r2SCAN run on Co3TlO6 (Cmcm) finished: modulus of rigidity = 54 GPa, E = 138 GPa
r²SCAN+rVV10 run on Al4Ge3Sb4SiO24 (Cmm2) finished: modulus of rigidity = 145 GPa, E = 363 GPa
r2SCAN run on B33 NiHf finished: modulus of rigidity = 35 GPa, E = 97 GPa
r²SCAN+U run on cobalt orthovanadate (R-3m) finished: modulus of rigidity = 59 GPa, E = 155 GPa
r2SCAN run on Mn3Bi2S2 (I213) finished: modulus of rigidity = 14 GPa, E = 38 GPa
r2SCAN run on manganese mononitride (P4/mmm) finished: modulus of rigidity = 115 GPa, E = 285 GPa
r²SCAN+rVV10 run on Mg20Sb13 (P-3) finished: modulus of rigidity = 16 GPa, E = 42 GPa
r²SCAN+rVV10 run on K2S (Pnma) finished: modulus of rigidity = 10 GPa, E = 25 GPa